Task: estimate the PBEsol ΔSCF on r2SCAN+rVV10 geometries result for a C atom (in C3H9HfNO; bonded to 3 H and N) of the adsorbed product of the step (O)2Hf(NEtMe)2* + H2O → (O)2Hf(NEtMe)(OH)* + HNEtMe (earlier: Hf(NEtMe)4 binds at O-H and loses NEtMe as HNEtMe, then the grafted group loses NEtMe as HNEtMe to another O-H) on amorphous SiO2 with 4.1 OH per nm² (coverage 0.69 per nm²) (remark: its lab check passed, but had no case like this; one small patch, and a learned potential made the glass; the surface is metastable, as it has a lower form; the product may have lower forms).
Answer: C 1s BE (vs. E_vac of the adsorbate-free surface, one-point calibration to experiment) 290.88 eV